Calculated properties

Compound	Space group	expt.	Functional	Remark	Formation energy per atom [eV atom⁻¹]
Ca6SSe5	C2/m	-	WC	doubtful: it includes the strain energy of another functional's geometry	-2.08
In2PbI6	R3	-	HSE06 hybrid DFT	doubtful: it includes the strain energy of another functional's geometry	-0.68
TiCr5	C2/m	-	DFT (PBEsol)	-	0.00
Hf3TaPd2Sb6	Fmm2	-	r2SCAN meta-GGA	-	-0.43
CdAl2SnO6	P-3m1	-	r²SCAN+D3(BJ)	-	-2.27
ordered Ta3Te1.5S0.5	Amm2	-	r²SCAN+D3(BJ)	-	-0.40
Ti4CuZn	P4/mmm	-	DFT (PBEsol)	-	-0.15
Ag2HgGeS2Se2	C2	-	DFT (PBEsol)	-	-0.21
Ta3VWCr	Imm2	-	DFT (PBEsol)	-	0.01
VCr2	C2/m	-	SevenNet-0 (machine-learned potential)	doubtful: it relaxed to a cell whose proportions differ from the given one's by over 8%	-0.12
Sb2AlAs3	P-3m1	-	DFT (PBEsol)	-	-0.03
TiNbWCu	Pmmm	-	MACE-MPA-0 (machine-learned potential)	-	0.03
TiPt2Se3Te3	P3m1	-	r²SCAN+D3(BJ)	-	-0.55
ordered GeTe0.75Se0.25	R3m	-	DFT-LDA	-	-0.12
Au2In2SnSb	R3m	-	PET-OMAD-S (machine-learned potential)	-	-0.15
HfCo3B	Pm-3m	-	DFT (PBEsol)	-	-0.48
Ti3Ir2NiSi3	P-62m	-	MACE-MPA-0 (machine-learned potential)	-	-0.84
ZrGaAl2	I4/mmm	-	SCAN	-	-0.55
Zn4Se2STe	Cm	-	DFT (PBEsol)	-	-0.60
B2Al2P3Sb	R3m	-	r²SCAN+rVV10	doubtful: it includes the strain energy of another functional's geometry	-0.09
Ni5InTe	P4/mmm	-	optB86b-vdW	-	-0.05
BaIrBr6	R-3m	-	DFT (PBEsol)	-	-1.09
BaSrCa2Bi2O	I4mm	-	BLYP	-	-1.65
BiTeS2	C2	-	DFT-LDA	-	-0.14
Al4N3As	Pmm2	-	vdW-DF3-opt2	doubtful: it includes the strain energy of another functional's geometry	-1.09
Zr4CoAg	P4/mmm	-	HSE06 hybrid DFT	-	-0.22
MoPd	Pmma	-	r2SCAN meta-GGA	-	0.01
MoVN	P3m1	-	r²SCAN+SOC	-	-0.59
MgHfPt2	Fm-3m	-	LAK	-	-1.08
SrRuIrAs2	I-4m2	-	OFR2	-	-0.69
ordered Ga0.5Al0.5P	I-42d	-	r²SCAN+D4	-	-0.63
HfSiO4 (hafnium silicate)	I-4m2	HfSiO4 (hafnon (zircon structure), I41/amd): formation enthalpy = -2050.6 kJ/mol (298 K, drop solution calorimetry)	SevenNet-l3i5 (machine-learned potential)	-	-3.07